First-principles data

α-Al2O3 in R-3c, Ga on Al's site next to interstitial H, charge 0, spin 1/2, about C3 symmetry, nucleus: Al with 6 O at 1.89 to 1.96 Å and 1 H at 1.96 Å, 1.96 Å from the atom with the most spin
functional: PBEsol on HSE06 geometries
remark: this charge is never the stable one; the isotropic part lacks core polarization
isotropic hyperfine parameter a for ²⁷Al: -16.7 MHz
b(²⁷Al) = (A∥ − A_iso)/2: 2.20 MHz

chlorine substituted on an Si site at the coincidence interface of tetragonal MoSi2(110) with ruthenium(0001), areal solute density 1/1.24 nm⁻², commensurate 7:19 surface cells, θ = 4.2°, ε(Ru) = 1.6%, 1.3%
functional: r2SCAN meta-GGA
remark: not checked against measurements; an idealized interface, with no sites tried inside the Ru; the conductor would break within itself first
segregation energy to the Ru free surface created by fracture, relative to a substitutional solute in bulk MoSi2 (negative if bound): -5.29 eV

wurtzite aluminium nitride in P6_3mc, Sc–Li complex (Sc_{Al}–Li_{Al}), charge -1, spin 1/2, about Cs symmetry, nucleus: N with 2 Al at 1.85 Å, 1 Sc at 2.05 Å and 1 Li at 2.29 Å, with the most spin
functional: HSE06 hybrid DFT
smallest-magnitude principal value of the ¹⁴N hyperfine tensor: -12.4 MHz
intermediate-magnitude principal value of the ¹⁴N hyperfine tensor: -12.7 MHz
largest-magnitude principal component of the nitrogen-14 hyperfine interaction: 86.9 MHz
part of the ¹⁴N hyperfine constant a_iso due to core-electron spin polarization: -32.8 MHz

bilayer of GaSe-type GaInS2 (S-In-Ga-S from the bottom) on PtSe2 in AbC BaaB stacking, bottom-up stacking notation, uppercase anions, strained into a commensurate 1×1 cell
functional: optB86b-vdW
remark: not checked against measurements; sensitive to the choice of valence shells
energy relative to AbC AccA stacking: 1.21 meV per unit cell
interlayer spacing d (between the facing atomic planes): 2.972 Å

anatase titanium(IV) oxide, substitutional Ni on the Ti site, total spin moment of 0 μB in the 0 charge state and 1 μB in the -1 charge state
functional: r2SCAN meta-GGA
remark: the same atoms are lower as another defect; such values missed their lab check
reorganisation energy λ for q = 0, starting at the q = -1 equilibrium geometry: 0.75 eV
dimensionless Huang–Rhys coupling constant S for the defect relaxing in charge state 0 from its charge -1 geometry: 12
effective mode energy in charge state 0, one-dimensional 0/-1 configuration coordinate: 54 meV
reorganisation energy λ for q = -1, starting at the q = 0 equilibrium geometry: 0.79 eV
dimensionless Huang–Rhys coupling constant S for the defect relaxing in charge state -1 from its charge 0 geometry: 12
effective mode energy in charge state -1, one-dimensional 0/-1 configuration coordinate: 56 meV

pre-reaction complex of the gas-phase ligand exchange Ti(C2H5)Cl3 + Zn(C2H5)2 → Ti(C2H5)2Cl2 + Zn(C2H5)Cl, singlet spin state
functional: ωB97X-D3(BJ)
entropy relative to the separated reactants at 298 K and 1 bar: -199.1 J/(mol K)
Ti–Zn distance for the extra bond between the two reactants: 2.74 Å
Mayer bond order of the additional Ti–Zn bond between the two reactants: 0.16
Cl–Zn distance for the extra bond between the two reactants: 2.79 Å
Mayer bond order of the additional Cl–Zn bond between the two reactants: 0.14
sum of Hirshfeld charges on the atoms of the first reactant: -0.13 e

Sc2Al in the amorphous state, from a melt-quench simulation
functional: LDA on PBEsol geometries
remark: a learned potential made the glass
Fermi-level density of states: 1.2 states/(eV atom)
energy above the P63/mmc crystal: 0.164 eV/atom

bixbyite In2O3 in Ia-3, Ga on In's site next to N on O's site, charge 0, spin 1/2, on the In site with 6 O at a mean 2.19 Å, about C1 symmetry, nucleus: In with 5 O at 2.15 to 2.23 Å and 1 N at 2.18 Å, 2.18 Å from the atom with the most spin
functional: PBEsol on HSE06 geometries
N↑ − N↓ in the atom's Voronoi cell: -0.006 electrons

IrO2 in P42/mnm, rutile-type structure, in tension along [001], other stresses relaxed
functional: r2SCAN meta-GGA
remark: run without spin, though a magnetic state lies lower at the highest stress; past the first instability in r2SCAN
transverse strain ε⊥ orthogonal to [100] and the load under an applied tensile strain of 15%: -3.1 %
transverse strain ε⊥ orthogonal to [100] and the load under an applied tensile strain of 17.5%: -3.5 %
transverse strain ε⊥ orthogonal to [100] and the load under an applied tensile strain of 20%: -3.9 %

aqueous conversion of [Hf(C2H4NO2)(OH)(H2O)4]²⁺ (pentagonal bipyramidal, singlet, ligand bound by 1 O on N and 1 carbonyl O, protonated at amide N) to [Hf(C2H4NO2)(OH)(H2O)5]²⁺ (dodecahedral, singlet, ligand bound by 1 O on N and 1 carbonyl O, protonated at amide N), balanced by liquid water; ligand, in any protonation state: acetohydroxamate
functional: LC-ωPBE-D3(BJ)/SMD//B3LYP-D4 with no outer waters
remark: not checked against measurements
standard Gibbs energy difference (products − reactants) at 25 °C: 22.1 kJ/mol

bare Mo(110), band of the antisymmetric C-H stretch of CH3 bonded to three Mo (one mode per cell) at the reacting site after the step Pt(MeCp)Me3 → Pt(MeCp)Me2* + Me*, 1.1 nm² cell
functional: rev-vdW-DF2
remark: other bonds also changed, which the equation doesn't show; the product may have lower forms
average length of the stretching bonds: 1.137 Å

amorphous silicon oxycarbide with 9% C and no H (modelled as Si42C10O64), reaction Si-C + H2S → Si-SH + H-C of one molecule with one Si-C bond, at one 2.05 Å bond picked for a low transition state, with the attacked Si bonded to 2 O and 2 C, and the leaving C to 4 Si at angles of 100°, 101° and 113° to the bond
functional: PBE0-D3(BJ) on r²SCAN+rVV10 geometries
remark: the glass is a bond-switching model
calculated supercell bandgap at the Γ point prior to insertion of the molecule: 6.71 eV
calculated Γ-point electronic gap of the cell in the initial state (molecule in place, not yet reacted): 5.54 eV
calculated electronic gap of the cell at k = 0 in the transition state (TS): 4.73 eV
calculated Eg (supercell, Γ, product state): 5.80 eV